Q: What does GGA-PBEsol give for neutral V_F (site 1 of 3) in Sc2InF7 (Cmmm) (30-site supercell, all Δμ = 0 relative to the elemental phases)?
A: The formation energy is 6.08 eV.

Task: estimate the GGA-PBEsol result for neutral Pt_Mg in MgPt2In (I4/mmm) (32-site supercell, all Δμ = 0 relative to the elemental phases).
Answer: formation energy 0.96 eV

Task: estimate the DFT-LDA result for neutral V_O (site 2 of 2) in Mg2ScSbO6 (R3) (40-site supercell, all Δμ = 0 relative to the elemental phases) (remark: doubtful: it includes the strain energy of another functional's geometry).
Answer: formation energy 4.83 eV

Q: What does MACE-MPA-0 (machine-learned potential) give for neutral V_Al in In2GaAl2N5 (I-4m2) (50-site supercell, all Δμ = 0 relative to the elemental phases)?
A: The formation energy is 7.77 eV.

Q: What does r²SCAN give for a neutral Bi vacancy in La6AlBi (P4/mmm) (32-atom cell, from the pure elements)?
A: The formation energy is 3.95 eV.

Task: estimate the rev-vdW-DF2 result for neutral V_Ga (site 6 of 6) in Ga2TeSe (P3m1) (36-site supercell, all Δμ = 0 relative to the elemental phases).
Answer: formation energy 1.82 eV

Task: estimate the r2SCAN+SOC result for neutral Si_Mg in Mg2LaSi2 (P4/mmm) (40-site supercell, all Δμ = 0 relative to the elemental phases) (remark: doubtful: it includes the strain energy of another functional's geometry).
Answer: formation energy 1.23 eV

Task: estimate the r²SCAN result for neutral Al_Cu (site 2 of 2) in Ag3Cu2Al (P3m1) (24-site supercell, all Δμ = 0 relative to the elemental phases) (remark: doubtful).
Answer: formation energy -0.74 eV